{"compound": "Sr5Cu2O8", "space_group": "I4/mmm, no. 139", "method": "r²SCAN shifted to the HSE06 gap", "refractive index at 589 nm (across c)": 2.41, "refractive index at 589 nm (along c)": 1.89}
{"compound": "SrGe2F6", "space_group": "C2/m", "method": "r²SCAN+rVV10 shifted to the HSE06 gap", "refractive index at 589 nm (along c)": 1.59, "refractive index at 589 nm (along b)": 1.65, "refractive index at 589 nm (perpendicular to the bc plane)": 1.76}
{"compound": "RbIO2F2", "space_group": "Pca21, no. 29", "method": "r²SCAN shifted to the HSE06 gap", "refractive index at 589 nm (along a)": 1.72, "refractive index at 589 nm (along b)": 1.68, "refractive index at 589 nm (along c)": 1.71}
{"compound": "C4H11NO2S", "space_group": "Pmn21, no. 31", "method": "r²SCAN+rVV10 shifted to the HSE06 gap", "refractive index at 589 nm (along a)": 1.62, "refractive index at 589 nm (along b)": 1.60, "refractive index at 589 nm (along c)": 1.60}
{"compound": "Cs2TiNb6O18", "space_group": "P-3m1, no. 164", "method": "r²SCAN shifted to the HSE06 gap", "refractive index at 589 nm (across c)": 2.20, "refractive index at 589 nm (along c)": 2.18}
{"compound": "Pb8Fe3F24", "space_group": "P-1, no. 2", "method": "r²SCAN+U shifted to the HSE06 gap", "refractive index at 589 nm (at 49° from c)": 1.83, "refractive index at 589 nm (at 47° from b)": 1.86, "refractive index at 589 nm (at 43° from a)": 1.86}
{"compound": "Pb2HgS2I2", "space_group": "C2/m", "method": "r²SCAN+rVV10 shifted to the HSE06 gap", "refractive index at 589 nm (along c)": 2.83, "refractive index at 589 nm (along b)": 2.92, "refractive index at 589 nm (perpendicular to the bc plane)": 2.92}
{"compound": "Zr2Se3S3", "space_group": "Pm", "method": "r²SCAN+rVV10 shifted to the HSE06 gap", "refractive index at 589 nm (perpendicular to the ab plane)": 3.01, "refractive index at 589 nm (along b)": 3.27, "refractive index at 589 nm (along a)": 3.47}
{"compound": "Fr3K(TeO3)2", "space_group": "P-3m1, no. 164", "method": "r²SCAN+rVV10 shifted to the HSE06 gap", "refractive index at 589 nm (across c)": 1.84, "refractive index at 589 nm (along c)": 1.76}
{"compound": "chalcopyrite-type LiPN2", "method": "r²SCAN shifted to the HSE06 gap", "refractive index at 589 nm (across c)": 1.99, "refractive index at 589 nm (along c)": 2.01}
{"compound": "K2O2", "space_group": "Cmce", "method": "r²SCAN shifted to the HSE06 gap", "refractive index at 589 nm (along a)": 1.52, "refractive index at 589 nm (along b)": 1.64, "refractive index at 589 nm (along c)": 1.59}
{"compound": "BaNd2Mo4O16", "space_group": "C2/c, no. 15", "method": "r²SCAN shifted to the HSE06 gap", "refractive index at 589 nm (along b)": 2.10, "refractive index at 589 nm (at 44° from a)": 2.10, "refractive index at 589 nm (at 45° from c)": 2.12}
{"compound": "Li2Fe(PO4)2", "space_group": "P-1, no. 2", "method": "r²SCAN+U shifted to the HSE06 gap", "refractive index at 589 nm (at 30° from a)": 1.76, "refractive index at 589 nm (at 37° from c)": 1.79, "refractive index at 589 nm (at 54° from b)": 2.90}
{"compound": "K2VPN4", "space_group": "I-4, no. 82", "method": "r²SCAN shifted to the HSE06 gap", "refractive index at 589 nm (across c)": 2.68, "refractive index at 589 nm (along c)": 2.63}
{"compound": "alpha-K2Hg3Sn2S8", "method": "r²SCAN+rVV10 shifted to the HSE06 gap", "refractive index at 589 nm (along a)": 2.53, "refractive index at 589 nm (along b)": 2.54, "refractive index at 589 nm (along c)": 2.25}
{"compound": "Bi2In4S9", "space_group": "P-3c1", "method": "r²SCAN shifted to the HSE06 gap + spin-orbit coupling", "refractive index at 589 nm (across c)": 3.82, "refractive index at 589 nm (along c)": 3.93}
{"compound": "YbCN2", "space_group": "Pnma", "method": "r²SCAN shifted to the HSE06 gap", "refractive index at 589 nm (along a)": 2.56, "refractive index at 589 nm (along b)": 2.32, "refractive index at 589 nm (along c)": 2.82}
{"compound": "ErMgInS4", "space_group": "Imma, no. 74", "method": "r²SCAN shifted to the HSE06 gap", "refractive index at 589 nm (along a)": 2.48, "refractive index at 589 nm (along b)": 2.52, "refractive index at 589 nm (along c)": 2.48}
{"compound": "PtF4", "space_group": "P2/c, no. 13", "method": "r²SCAN+rVV10 shifted to the HSE06 gap", "refractive index at 589 nm (at 3° from a)": 1.74, "refractive index at 589 nm (along b)": 1.80, "refractive index at 589 nm (nearly perpendicular to the ab plane)": 1.90}
{"compound": "KTlPuCl6", "space_group": "P-31c", "method": "r²SCAN+rVV10 shifted to the HSE06 gap", "refractive index at 589 nm (across c)": 1.99, "refractive index at 589 nm (along c)": 1.92}
{"compound": "Mo2CrSi6", "space_group": "C222, no. 21", "method": "r²SCAN shifted to the HSE06 gap", "refractive index at 589 nm (along a)": 6.69, "refractive index at 589 nm (along b)": 6.44, "refractive index at 589 nm (along c)": 5.70}
{"compound": "Li3Ni2CoO6", "space_group": "C2/m, no. 12", "method": "r²SCAN+U shifted to the HSE06 gap", "refractive index at 589 nm (along a)": 2.40, "refractive index at 589 nm (perpendicular to the ab plane)": 2.75, "refractive index at 589 nm (along b)": 2.97}
{"compound": "Sr3AsBrCl2", "space_group": "P4/mmm, no. 123", "method": "r²SCAN+rVV10 shifted to the HSE06 gap", "refractive index at 589 nm (across c)": 2.25, "refractive index at 589 nm (along c)": 2.19}
{"compound": "C14H11N5", "space_group": "P-1", "method": "r²SCAN+rVV10 shifted to the HSE06 gap", "refractive index at 589 nm (at 33° from b)": 1.57, "refractive index at 589 nm (at 51° from c)": 2.09, "refractive index at 589 nm (at 37° from a)": 2.13}